DFT results

We ran r2SCAN meta-GGA on rhombohedral Ba₂NiIrGa₆ [R-3m] and found that its Vzz(Ba) is -7.43 ×10²¹ V/m², its electric field gradient asymmetry η at the barium nucleus is 0.00, its Ba quadrupolar coupling magnitude is 42.4 MHz, its max. NQR freq. (Ba) is 21.2 MHz, its Vzz(Ni) is 2.72 ×10²¹ V/m² and its electric field gradient asymmetry η at the nickel nucleus is 0.00. We ran r2SCAN meta-GGA on hexagonal HfZrSbAs [P6₃mc] and found that its Vzz(Hf) is -6.41 ×10²¹ V/m², its electric field gradient asymmetry η at the hafnium nucleus is 0.00, its Hf quadrupolar coupling magnitude is 522 MHz, its max. NQR freq. (Hf) is 112 MHz, its Vzz(Zr) is -2.24 ×10²¹ V/m² and its electric field gradient asymmetry η at the zirconium nucleus is 0.00. When tetragonal NaCu₂HgF₈ [I422] is calculated with r2SCAN meta-GGA, the Vzz(Na) is 0.30 ×10²¹ V/m², the electric field gradient asymmetry η at the sodium nucleus is 0.00, the Na quadrupolar coupling magnitude is 0.744 MHz, the max. NQR freq. (Na) is 0.372 MHz, the Vzz(Cu) is -18.7 ×10²¹ V/m² and the electric field gradient asymmetry η at the copper nucleus is 0.03. We ran r2SCAN meta-GGA on hexagonal NaU₃O₅S₃ [P-62m] and found that its Vzz(Na) is -0.78 ×10²¹ V/m², its electric field gradient asymmetry η at the sodium nucleus is 0.00, its Na quadrupolar coupling magnitude is 1.97 MHz, its max. NQR freq. (Na) is 0.985 MHz, its Vzz(S) is -3.56 ×10²¹ V/m² and its electric field gradient asymmetry η at the sulfur nucleus is 0.79. We ran r2SCAN meta-GGA on monoclinic LaCm₂N₃ [C2/m] and found that its Vzz(La) is -2.03 ×10²¹ V/m², its electric field gradient asymmetry η at the lanthanum nucleus is 0.11, its La quadrupolar coupling magnitude is 10.1 MHz and its max. NQR freq. (La) is 2.16 MHz. We ran r2SCAN meta-GGA on trigonal SrAgIrF₆ [P-31c] and found that its Vzz(Ag) is 8.72 ×10²¹ V/m², its electric field gradient asymmetry η at the silver nucleus is 0.00, its Vzz(Sr) is 8.61 ×10²¹ V/m², its electric field gradient asymmetry η at the strontium nucleus is 0.00, its Sr quadrupolar coupling magnitude is 63.5 MHz and its max. NQR freq. (Sr) is 10.6 MHz. We ran r2SCAN meta-GGA on monoclinic SrAg₂F₄ [C2/m] and found that its Vzz(Ag) is -6.22 ×10²¹ V/m², its electric field gradient asymmetry η at the silver nucleus is 0.94, its Vzz(Sr) is 6.85 ×10²¹ V/m², its electric field gradient asymmetry η at the strontium nucleus is 0.68, its Sr quadrupolar coupling magnitude is 50.5 MHz and its max. NQR freq. (Sr) is 8.09 MHz. When tetragonal NiRu₄Ir₄ [I4/mmm] is calculated with r2SCAN meta-GGA, the Vzz(Ni) is 0.25 ×10²¹ V/m², the electric field gradient asymmetry η at the nickel nucleus is 0.00, the Ni quadrupolar coupling magnitude is 0.994 MHz, the max. NQR freq. (Ni) is 0.497 MHz, the Vzz(Ru) is 2.90 ×10²¹ V/m² and the electric field gradient asymmetry η at the ruthenium nucleus is 0.24.